Calculated properties

Compound & Symmetry & Case & Theory & Remark & Result & observed \\
\hline
Y₆AgAuZn₄ & I4/mmm & - & OFR2 & - & E_form -0.46 eV per atom & - \\
V2WCr3 & Cmmm & - & GGA-PBEsol & - & E_form -0.07 eV per atom & - \\
PbSiGe3O9 & P-6c2 & - & GGA-PBEsol & - & electron effective mass m* 0.78 m0 & - \\
Co₄PtNi₄ & I4/mmm & neutral nickel vacancy (VNi), supercell size: 27 atoms, reference: pure elements & GGA-PBEsol & - & defect formation energy 1.85 eV & - \\
Sc₂GaAl₃N₆ & P3m1 & neutral nitrogen vacancy (VN) (site 6 of 6), 48-atom host supercell & HSE06 & - & calculated width of the largest electronic gap close to EF 1.308 eV; calculated energy of the lowest unoccupied state relative to the highest occupied state 0.000 eV & - \\
ordered Y₃GeSe₁.₅S₀.₅ & P1̄ & - & LDA & - & DOS near EF (about ±0.4 eV) 0.293 states/eV per atom & - \\
La3Se4 & I-43d & Ba substituting for La, 1 in 12 & r²SCAN & - & lattice parameter a 9.156 Å; average distance from the impurity site to the 8 nearest atoms 3.261 Å; volumetric strain based on volume per atom 1.672 % & - \\
corundum-type vanadium sesquioxide & - & - & GGA-PBEsol & - & total magnetic moment per atom 0.43 μ_B/atom & - \\
V3WAl2C2 & P3m1 & Mn substituting for V (site 3 of 3), 1 in 12 & HSE06 & doubtful: the cells may be in different spin or electronic states, so their differences needn't come from the stated change & DOS near EF (about ±0.4 eV) 0.338 states/eV per atom; spin polarisation near the Fermi level -5.78 %; M_tot per cell 4.317 Bohr magnetons & - \\
Mg₉Zr₃Zn₂Cu₂₂ & P31m & intermediate pair configuration & SG4 & doubtful: it includes the strain energy of another functional's geometry & energy of the pair relative to the two isolated defects 0.045 eV & - \\
CuAu-type NbIr & - & antimony-for-iridium substitution (SbIr), 1 out of 16 & r²SCAN & doubtful & substitution energy E_sub 0.60 eV & - \\
InMnF₃ & Ama2 & (010) face, t_film = 13.5 Å & HSE06 & not the ground state & total magnetic moment per atom 1.00 μ_B/atom & - \\
L12 TaRh₃ & - & palladium-for-tantalum substitution (PdTa), 1 out of 8 & r2SCAN+SOC & - & substitution energy E_sub 3.41 eV & - \\
CaLaY₂Ru & P4/mmm & - & GGA-PBEsol & - & DOS near EF (about ±0.4 eV) 1.077 states/eV per atom & - \\
wurtzite InN & P63mc & - & r2SCAN0 & - & calculated width of the largest electronic gap close to EF 1.558 eV; calculated energy of the lowest unoccupied state relative to the highest occupied state 1.558 eV & band gap = 0.7 eV (approximate) \\
Ag2S3 & Fdd2 & (100) surface, 12.0 Å film & r2SCAN+D4 & - & CBM depth below vacuum 4.40 eV & - \\
anti-B-sesquioxide-type magnesium nitride & C2/m & - & PET-OMAD-S (machine-learned potential) & - & V/N 11.6 A^3/atom & - \\
Nb₆FeSn₂ & P31m & gallium-for-tin substitution (GaSn), 1 out of 6 & HSE06 & - & DOS near EF (about ±0.4 eV) 0.493 states/eV per atom & - \\
TiIrCoSi & F4̄3m & - & HSE06 & not the ground state & total magnetic moment per atom 0.50 μ_B/atom & - \\
Hg₃Zn₃S₄Se₂ & Pmm2 & antimony-for-sulfur substitution (SbS) (site 1 of 4), 1 out of 8 & r2SCAN+D3(BJ)-ATM & doubtful: the moment doesn't fit the electron count, so bands are partly filled on this k-mesh & M_tot per cell 0.501 Bohr magnetons; maximum spin magnetic moment on a single atom 0.117 Bohr magnetons & - \\
ZrNiGe & P6₃mc & (101̄0) face, t_film = 10.6 Å & r²SCAN & - & E_vac − EF 4.80 eV & - \\
ordered InTe₀.₅S₀.₅ & Pmn2₁ & (110) face, t_film = 15.6 Å & rMS-RPBEl & - & valence band maximum below the vacuum level 4.84 eV & - \\
La₂NiCuO₆ & - & slab cut parallel to the (112̄0) plane, ≈11-Å-thick layer & LDA & - & DOS near EF (about ±0.2 eV) 0.351 states/eV per atom & - \\
AgInBi & F4̄3m & - & r2SCAN+SOC & doubtful & DOS near EF (about ±0.2 eV) 0.509 states/eV per atom; mean Fermi velocity ⟨vF⟩ 8.154 10⁵ m/s & - \\